According to r²SCAN, near-interface oxygen vacancy in a-SiO2/a-InGaZnO4 (with the Fermi level at the a-InGaZnO4 VBM and O2 molecules as reference state, 5.6 Å into a-SiO2 from interface 2, 2 silicon neighbors) (remark: one site in one model; not checked against measurements) has a formation energy of the +1 charge state of 5.04 eV and a formation energy of the 0 charge state of 4.96 eV. At the r²SCAN level, monoclinic Lu5Ir2 in C2/c (structure optimized with r2SCAN, axes chosen so that a > c > b) shows a ρλ product (constant mean free path, from the direction-averaged conductivity) of 31.6 ×10⁻¹⁶ Ω m². At the LAK on r²SCAN geometries level, a Ga atom (bonded to 4 O; 2.94 Å from the defect) at interstitial H (charge -1; as a hydroxyl; nearest metals Ga at 2.4 Å, In at 2.5 Å, In at 2.8 Å, Ga at 2.9 Å and Ga at 3.0 Å) in amorphous In-Ga oxide (In:Ga = 1:2) (remark: such values missed their lab check; a learned potential made the glass; it may ionize in a larger cell; metals trap two of the electrons, and in HSE06 such forms are almost never as stable as charge +1) shows a NQCC C_Q for Ga-71 of 10.5 MHz. According to r²SCAN ΔSCF on r²SCAN+rVV10 geometries, a surface Si atom (bonded to 4 O, and to N of the adsorbate; 1.4 Å below the adsorbate-free surface's top heavy atom) beside intact adsorbed Hf(NEtMe)4 on dehydrated amorphous SiO2 surface exposing strained silicon atoms and bearing 1.4 free OH groups per square nanometer (0.69 nm⁻² coverage) (remark: its lab check passed, but had no case like this; one small patch, and a learned potential made the glass; the surface is metastable, as it has a lower form; at best metastable, as a reacted form is lower) has a BE(Si 2p3/2) relative to E_vac of the surface prior to adsorption (single-line experimental calibration) of 108.90 eV, a Si 2p3/2 core-level shift with respect to the substrate line of 0.09 eV, an initial-state component of the Si 2p3/2 binding energy shift with respect to the substrate line of 0.62 eV and a screening component of the substrate-referenced silicon 2p3/2 binding-energy shift of -0.53 eV.